First-principles data

| compound | symmetry | method | result |
|---|---|---|---|
| Mo$_{14}$WNb | P4/mmm, tetragonal | r²SCAN | CIELAB lightness L* 82; CIELAB a* (+ red, − green) 0.00; CIELAB b* 0.00; chroma in the CIE L*a*b* colour space 0.00 |
| Mg3(PO4)2·8H2O | C2/c | r2SCAN+rVV10 | V$_{zz}$(P) 1.00 ×10²¹ V/m²; η of the EFG at P 0.56 |
| PtNbTa$_6$ | Amm2, orthorhombic | r²SCAN | bulk modulus B$_0$ 212 GPa |
| Ti$_8$CO$_4$ | P-4m2, tetragonal | r²SCAN | R at λ = 450 nm 58 %; R at λ = 550 nm 60 %; R at λ = 633 nm 62 %; R at λ = 650 nm 62 % |
| V$_4$HgO$_{10}$ | C2/m, monoclinic | r2SCAN+U | μ$_{0M}$ 0.060 T; spin polarization ratio at the Fermi level 100 % |
| Er$_4$Te$_4$O$_{26}$S$_4$ | P-1, triclinic | r²SCAN | mean net atomic charge of Er from Bader analysis 2.34 e; mean net atomic charge of Te from Bader analysis 2.43 e; mean net atomic charge of S from Bader analysis 4.14 e; mean net atomic charge of O from Bader analysis -1.37 e |
| PtMn$_2$Ta | P4/mmm, tetragonal | r²SCAN | average volume of tantalum atoms by Bader partitioning 14.8 Å3; average volume of manganese atoms by Bader partitioning 11.6 Å3; average volume of platinum atoms by Bader partitioning 20.7 Å3 |
| CdBeS2 | P-4m2 | r²SCAN | E(VB) − E(VB−1) 0.00 eV |